Computed values

We ran transition-state theory on rev-vdW-DF2//r2SCAN+rVV10 on the reaction O-H* + HfCp(NMe2)3 → O-Hf(C5H5)(NMe2)2* + HNMe2 (HfCp(NMe2)3 = (cyclopentadienyl)tris(dimethylamido)hafnium) at a full inhibitor layer of 1,3-dimethylimidazol-2-ylidene (bound by IMe + H* → C5H9N2*; 0.8 per nm²) on amorphous HfO₂ with 6.7×10¹⁴ OH/cm² (in-plane cell area 1.19 nm², pressure of the gas 10 Pa) (remark: not checked against measurements; from a constrained structure, not a true saddle; one patch of a glass that a learned potential made; the rate leaves out the wait in a deeper state, so may be far too fast; the top may be a constrained point on the way into the layer; with estimated vibrations) and found that its base-10 logarithm of the per-site net rate in s⁻¹ at 150 °C, assuming no competing reactions is 1.3, its base-10 logarithm of the per-site net rate in s⁻¹ at 250 °C, assuming no competing reactions is -0.1 and its base-10 logarithm of the per-site net rate in s⁻¹ at 350 °C, assuming no competing reactions is -1.1.